Within LDA on r2SCAN+rVV10 geometries, a free-standing (112) slab of tetragonal (P42/nmc) Hf0.5Zr0.5O2 with 8 cation layers (indexed on a 3.6 × 3.6 × 5.2 Å cell, Hf and Zr in alternate planes, with 3 × (O replaced by 2 F) on each face per 37 Å² cell) (remark: not checked against measurements) is found to have an energy of the crystal that it was cut from relative to the bulk monoclinic (P21/c) phase of 84.7 meV per cation. Within one-shot HSE06 on r2SCAN+rVV10 orbitals and geometries, a free-standing (100) slab of tetragonal (P42/nmc) HfO2 with 10 cation layers (indexed on a 3.6 × 3.6 × 5.2 Å cell, bare) (remark: not checked against measurements) is found to have an energy of the crystal that it was cut from relative to the bulk monoclinic (P21/c) phase of 155.5 meV per cation.